First-principles data

BH₂OC(CF₃)(CHC(CF₃)(O)) on the (0001) surface of ruthenium | rev-vdW-DF2 (remark: this method missed its lab check) | adsorption energy E_ads (negative = bound): -3.19 eV | E_f vs. BH₃(g), H₂O(g), CH₄(g), HF(g) and H₂(g): 5.00 eV
ZnEt2 adsorbed on bare monoclinic HfO2(-111), coverage 0.76 per nm², intact | RPA+rSE@PBEsol//r2SCAN+rVV10 (remark: not checked against measurements) | adsorption energy (negative if bound): -1.65 eV
O₃/Cu(111) adsorption system | optB88-vdW//rev-vdW-DF2 (remark: the same calculation in rev-vdW-DF2 missed its lab check; some starts fell apart, so it may be short-lived) | adsorption energy E_ads (negative = bound): -2.55 eV | formation energy relative to H₂O(g) and H₂(g): 5.97 eV
EtOH adsorbed on Ir(111), with a quarter layer of O in fcc hollows (2×2), coverage 0.98 per nm², intact | r2SCAN+rVV10 (remark: not checked against measurements) | adsorption energy (negative if bound): -1.15 eV
CH₂F₂ adsorbed on bare TiSi₂(001), Strukturbericht type C54, coverage 0.64 per nm², intact | optB88-vdW (remark: not checked against measurements; the thin slab distorts; the surface is metastable, as it has a lower form) | adsorption energy (negative if bound): -0.58 eV
SiH3(NMe2) adsorbed on amorphous SiO2 with 4.1 OH per nm², coverage 0.69 per nm², intact | rev-vdW-DF2//r2SCAN+rVV10 (remark: the same calculation in r2SCAN+rVV10 missed its lab check; one small patch, and a learned potential made the glass; the surface is metastable, as it has a lower form) | adsorption energy (negative if bound): -0.82 eV
N(CH₃)₃ adspecies on the Al termination of Al₃Ti(110) | RPBE//rev-vdW-DF2 (remark: the same calculation in rev-vdW-DF2 missed its lab check) | adsorption energy E_ads (negative = bound): -0.27 eV | ΔEf (vs. CH₄(g), NH₃(g), H₂(g)): 2.90 eV
TaCl₅ on Si(111) terminated by one CH₃ group per surface Si atom, coverage 0.87 per nm², intact | r2SCAN+rVV10 (remark: not checked against measurements; the gap nearly closes, so it's sensitive to the cell and method) | adsorption energy (negative if bound): -0.41 eV